Simulation summary

Task: estimate the r2SCAN result for SrZnAs2O7 (P2_1/c).
Answer: hole mass (at 3° from [10−1]) 11 m_e, hole mass (along b) 12 m_e and hole mass (at 21° from the normal to the bc plane) 25 m_e

Task: estimate the r2SCAN result for Sr2ScAg3Sn4 (P-4m2).
Answer: reflectance (450 nm) 41 %, reflectance (550 nm) 47 %, reflectance (633 nm) 53 % and reflectance (650 nm) 53 %

Q: What does r2SCAN give for 119Sn Mössbauer spectroscopy of Li2SnSiS4 (Cm)?
A: The isomer shift against CaSnO3 or SnO2 (Sn) is 3.69 mm/s, the quadrupole splitting (Sn) is 1.01 mm/s, the field gradient Vzz (Sn) is -12.1 ×10²¹ V/m² and the field gradient's asymmetry (Sn) is 0.11.

Task: estimate the r²SCAN+rVV10 result for CsTl2AgBr4 (Cmcm).
Answer: computed band gap 2.8 eV

Q: What does r2SCAN give for monoclinic Rb2Cr2O7 (P2_1/c)?
A: The electrons per atom (filled shells, Rb 4p) is 6.0, the band centre from the valence band top (filled shells, Rb 4p) is -7.84 eV, the electrons per atom (filled shells, Cr 3d) is 3.9, the band centre from the valence band top (filled shells, Cr 3d) is -3.32 eV, the electrons per atom (filled shells, O 2p) is 4.7 and the band centre from the valence band top (filled shells, O 2p) is -1.82 eV.

Q: What does r2SCAN give for YNiZn (Pnma)?
A: The computed band gap is 0.0 eV.

Task: estimate the r2SCAN result for Sr2PtSi3 (Fmmm).
Answer: states at Fermi level with spin-orbit coupling 0.35 per eV per atom

Q: What does r2SCAN give for Ce5Si4 (P4_12_12)?
A: The mean Bader charge (Ce) is 1.22 e and the mean Bader charge (Si) is -1.53 e.

Task: estimate the r2SCAN result for HfTi2Ru (P4/mmm).
Answer: mean Bader charge (Hf) -0.24 e, mean Bader charge (Ti) 0.99 e and mean Bader charge (Ru) -1.73 e

Q: What does r²SCAN+rVV10 give for AgCuScSe3 (Cmcm)?
A: The permittivity at 633 nm (ε1) is 7.6 and the permittivity at 633 nm (ε2) is 2.7.

Q: What does r2SCAN give for alpha-KLuW2O8?
A: The electrons per atom (filled shells, W 5d) is 3.1, the band centre from the valence band top (filled shells, W 5d) is -3.84 eV, the electrons per atom (filled shells, O 2p) is 4.8 and the band centre from the valence band top (filled shells, O 2p) is -2.10 eV.

Q: What does r2SCAN give for Co5NiPt6 (Immm)?
A: The computed band gap is 0.0 eV.